Simulation summary

Task: estimate the r2SCAN result for CPbYb$_3$ (space group Pm$\bar{3}$m).
Answer: volumetric mass density 10.22 g cm⁻³

Task: estimate the r2SCAN result for Ag$_2$GaPt$_2$ (space group Immm).
Answer: volumetric mass density 12.85 g cm⁻³, average nearest-neighbor distance ⟨d$_{NN}$⟩ 2.600 Å, a-axis length 3.879 Å, b lattice parameter 5.651 Å, c 7.964 Å and Ag-site bond length averaged over the 15 nearest neighbours 3.127 Å

Q: What does PBEsol give for CoNiRu$_2$ (space group P4/mmm)?
A: The volumetric mass density is 11.20 g cm⁻³, the average nearest-neighbor distance ⟨d$_{NN}$⟩ is 2.545 Å, the a-axis length is 2.560 Å, the c is 7.231 Å and the Ni-site bond length averaged over the 12 nearest neighbours is 2.572 Å.

Task: estimate the PBEsol result for FeNi$_3$PdRe$_3$ (space group P4mm).
Answer: volumetric mass density 14.81 g cm⁻³, average nearest-neighbor distance ⟨d$_{NN}$⟩ 2.567 Å, a-axis length 2.590 Å, c 14.99 Å and Re-site bond length averaged over the 12 nearest neighbours 2.621 Å

Task: estimate the r2SCAN result for O$_5$V$_2$ (space group Pmma).
Answer: volumetric mass density 3.802 g cm⁻³, average nearest-neighbor distance ⟨d$_{NN}$⟩ 1.744 Å, a-axis length 7.066 Å, b lattice parameter 3.503 Å, c 6.419 Å and average V-site bond length (first coordination sphere) 1.894 Å
Experiment gives O5V2 (rhombic, Pmmn) a density of 3.357 g/cm³ (291 K).

Q: What does r2SCAN give for IrNi4Ag (space group P3m1)?
A: The volumetric mass density is 11.73 g cm⁻³, the average nearest-neighbor distance ⟨d$_{NN}$⟩ is 2.493 Å, the a-axis length is 2.634 Å, the c is 12.60 Å and the Ni-site bond length averaged over the 12 nearest neighbours is 2.565 Å.

Q: What does PBEsol give for PZr (space group P6$_3$/mmc)?
A: The volumetric mass density is 5.469 g cm⁻³, the average nearest-neighbor distance ⟨d$_{NN}$⟩ is 2.652 Å, the a-axis length is 3.637 Å, the c is 6.477 Å and the Zr-site bond length averaged over the 8 nearest neighbours is 2.798 Å.
Experimentally, PZr (α, Fm-3m) has a density of 5.43 g/cm³ (X-ray).

Q: What does PBEsol give for Ge$_2$NpRh$_2$ (space group I4/mmm)?
A: The volumetric mass density is 11.43 g cm⁻³, the average nearest-neighbor distance ⟨d$_{NN}$⟩ is 2.573 Å, the a-axis length is 4.048 Å, the c is 10.43 Å and the Rh-site bond length averaged over the 4 nearest neighbours is 2.435 Å.

Task: estimate the PBEsol result for CdPb$_4$S$_6$Sn (space group P2/m).
Answer: volumetric mass density 7.130 g cm⁻³, average nearest-neighbor distance ⟨d$_{NN}$⟩ 2.848 Å, a-axis length 7.094 Å, b lattice parameter 4.096 Å, c 10.04 Å and interaxial angle β in the conventional cell 90.11 deg

Q: What does PBEsol give for CsIS$_3$ (space group R3m)?
A: The volumetric mass density is 3.252 g cm⁻³, the average nearest-neighbor distance ⟨d$_{NN}$⟩ is 2.604 Å, the a-axis length is 7.589 Å, the c is 10.93 Å and the I-site bond length averaged over the 3 nearest neighbours is 3.167 Å.

Task: estimate the r2SCAN result for HgMn2GeO6 (space group R3).
Answer: volumetric mass density 7.208 g cm⁻³, average nearest-neighbor distance ⟨d$_{NN}$⟩ 1.939 Å, a-axis length 5.095 Å, c 14.73 Å and Hg-site bond length averaged over the 6 nearest neighbours 2.411 Å

Q: What does PBEsol give for Ce$_2$Cl$_5$N$_2$ (space group Cmmm)?
A: The volumetric mass density is 3.454 g cm⁻³, the average nearest-neighbor distance ⟨d$_{NN}$⟩ is 2.433 Å, the a-axis length is 8.332 Å, the b lattice parameter is 13.78 Å, the c is 4.067 Å and the N-site bond length averaged over the 2 nearest neighbours is 2.034 Å.

Task: estimate the PBEsol result for FeNiSe$_2$ (space group Pnnm).
Answer: volumetric mass density 7.695 g cm⁻³, average nearest-neighbor distance ⟨d$_{NN}$⟩ 2.427 Å, a-axis length 5.240 Å, b lattice parameter 6.391 Å, c 3.511 Å and Fe-site bond length averaged over the 8 nearest neighbours 2.506 Å

Q: What does r2SCAN give for La$_2$Ni$_2$P$_2$SiSn (space group P4mm)?
A: The volumetric mass density is 6.000 g cm⁻³, the average nearest-neighbor distance ⟨d$_{NN}$⟩ is 2.519 Å, the a-axis length is 4.145 Å, the c is 9.727 Å and the average P-site bond length (first coordination sphere) is 2.827 Å.

Task: estimate the r2SCAN result for AuF$_4$Rb (space group P4/mmm).
Answer: volumetric mass density 5.153 g cm⁻³, average nearest-neighbor distance ⟨d$_{NN}$⟩ 2.240 Å, a-axis length 4.258 Å, c 6.371 Å and Rb-site bond length averaged over the 8 nearest neighbours 3.243 Å
Experimentally, AuF4Rb (KBrF4 type, I4/mcm) has a density of 5.25 g/cm³ (powder, X-ray density).

Task: estimate the r2SCAN result for Hg$_2$MgPb$_2$Te$_5$ (space group Imm2).
Answer: volumetric mass density 6.160 g cm⁻³, average nearest-neighbor distance ⟨d$_{NN}$⟩ 2.903 Å, a-axis length 4.752 Å, b lattice parameter 4.755 Å, c 35.26 Å and Pb-site bond length averaged over the 4 nearest neighbours 3.142 Å

Task: estimate the PBEsol result for Ge$_4$Pb$_2$SeTe$_5$ (space group C2/m).
Answer: volumetric mass density 7.188 g cm⁻³, average nearest-neighbor distance ⟨d$_{NN}$⟩ 2.929 Å, a-axis length 14.09 Å, b lattice parameter 4.240 Å, c 12.09 Å and interaxial angle β in the conventional cell 114.6 deg

Task: estimate the r2SCAN+rVV10 result for PtSe$_3$TeZr (space group Pm).
Answer: volumetric mass density 7.374 g cm⁻³, average nearest-neighbor distance ⟨d$_{NN}$⟩ 2.586 Å, a-axis length 6.162 Å, b lattice parameter 3.792 Å, c 6.272 Å and interaxial angle β in the conventional cell 90.52 deg

Task: estimate the HSE06+D3 result for Zr3Pt2S7Se3 (space group P3m1).
Answer: volumetric mass density 5.649 g cm⁻³, average nearest-neighbor distance ⟨d$_{NN}$⟩ 2.516 Å, a-axis length 3.636 Å, c 28.89 Å and Zr-site bond length averaged over the 6 nearest neighbours 2.586 Å

Q: What does r2SCAN give for AlCo$_6$ (space group R$\bar{3}$)?
A: The volumetric mass density is 7.992 g cm⁻³, the average nearest-neighbor distance ⟨d$_{NN}$⟩ is 2.424 Å, the a-axis length is 10.52 Å, the c is 2.477 Å and the Co-site bond length averaged over the 14 nearest neighbours is 2.610 Å.

Task: estimate the PBEsol result for K$_2$NaP (space group P6$_3$/mmc).
Answer: volumetric mass density 1.856 g cm⁻³, average nearest-neighbor distance ⟨d$_{NN}$⟩ 3.174 Å, a-axis length 5.176 Å, c 10.19 Å and K-site bond length averaged over the 11 nearest neighbours 3.428 Å

Q: What does HSE06 give for Cs2NiBi2 (space group Cmcm)?
A: The volumetric mass density is 6.120 g cm⁻³, the average nearest-neighbor distance ⟨d$_{NN}$⟩ is 3.037 Å, the a-axis length is 7.974 Å, the b lattice parameter is 14.86 Å, the c is 6.799 Å and the Ni-site bond length averaged over the 4 nearest neighbours is 2.621 Å.

Q: What does PBEsol give for Ce2CoRuSi2 (space group P-4m2)?
A: The volumetric mass density is 7.509 g cm⁻³, the average nearest-neighbor distance ⟨d$_{NN}$⟩ is 2.584 Å, the a-axis length is 4.024 Å, the c is 6.780 Å and the Co-site bond length averaged over the 4 nearest neighbours is 2.379 Å.

Q: What does r2SCAN+D3(BJ) give for Br$_3$HSi (space group P6$_3$)?
A: The volumetric mass density is 3.001 g cm⁻³, the average nearest-neighbor distance ⟨d$_{NN}$⟩ is 1.907 Å, the a-axis length is 7.098 Å, the c is 6.818 Å and the average Si-site bond length (first coordination sphere) is 1.464 Å.

Q: What does PBEsol give for CoGa$_2$Mn$_3$V$_2$ (space group R3m)?
A: The volumetric mass density is 8.340 g cm⁻³, the average nearest-neighbor distance ⟨d$_{NN}$⟩ is 2.451 Å, the a-axis length is 4.029 Å, the c is 19.77 Å and the Ga-site bond length averaged over the 8 nearest neighbours is 2.468 Å.

Task: estimate the PBEsol result for Mn2CoInN (space group P4/mmm).
Answer: volumetric mass density 8.816 g cm⁻³, average nearest-neighbor distance ⟨d$_{NN}$⟩ 2.062 Å, a-axis length 3.783 Å, c 3.917 Å and Co-site bond length averaged over the 2 nearest neighbours 1.958 Å

Task: estimate the r2SCAN result for Ga4GeSb2Te (space group Fmm2) (Fmm2 order).
Answer: volumetric mass density 5.410 g cm⁻³, average nearest-neighbor distance ⟨d$_{NN}$⟩ 2.542 Å, a-axis length 8.587 Å, b lattice parameter 25.62 Å and c 12.10 Å

Q: What does r2SCAN give for N$_4$Nb$_3$Ta (space group Cm)?
A: The volumetric mass density is 10.05 g cm⁻³ and the average nearest-neighbor distance ⟨d$_{NN}$⟩ is 2.202 Å.

Task: estimate the r2SCAN result for Ag$_2$IrSc$_4$Zn (space group R$\bar{3}$m).
Answer: volumetric mass density 7.264 g cm⁻³, average nearest-neighbor distance ⟨d$_{NN}$⟩ 2.826 Å, a-axis length 4.727 Å, c 23.14 Å and Ag-site bond length averaged over the 14 nearest neighbours 3.090 Å

Task: estimate the r2SCAN result for AlCo$_3$Mo$_2$ (space group P4/mmm).
Answer: volumetric mass density 8.998 g cm⁻³, average nearest-neighbor distance ⟨d$_{NN}$⟩ 2.515 Å, a-axis length 2.668 Å, c 10.26 Å and Co-site bond length averaged over the 14 nearest neighbours 2.707 Å

Task: estimate the r2SCAN result for AuSi4 (space group Ccce).
Answer: volumetric mass density 6.321 g cm⁻³, average nearest-neighbor distance ⟨d$_{NN}$⟩ 2.452 Å, a-axis length 5.597 Å, b lattice parameter 10.30 Å, c 5.639 Å and Si-site bond length averaged over the 4 nearest neighbours 2.512 Å

Task: estimate the PBEsol result for CoNi$_2$Sn (space group F$\bar{4}$3m).
Answer: volumetric mass density 9.836 g cm⁻³, average nearest-neighbor distance ⟨d$_{NN}$⟩ 2.529 Å, a-axis length 5.840 Å and Ni-site bond length averaged over the 8 nearest neighbours 2.529 Å